crystal; symmetry; case; experimental value; functional; result
indium monoselenide; -; sheet; -; PBEsol; CBM depth below vacuum 3.68 eV
ordered Sc0.6In0.4N; #139; -; -; PET-MAD-S 1.6 (machine-learned potential); heat of formation -1.29 eV per atom
ordered Hf0.5Ti0.5MoC2; #12; -; -; PET-OMAD-S (machine-learned potential); "arithmetic mean of the Voigt and Reuss shear moduli 174.8 GPa; E_VRH 432.1 GPa; Voigt-Reuss-Hill Poisson ratio ν_VRH 0.236; longitudinal sound speed in the polycrystalline material 7.433 km/s; polycrystalline shear wave velocity 4.368 km/s; Debye characteristic temperature from elastic data 656.9 K"
HgTe; F-43m; (110) surface, 11.5 Å film; HgTe (F-43m): ionisation energy 5.5 eV (photoelectric threshold); PBE; ionization potential (IP) 4.81 eV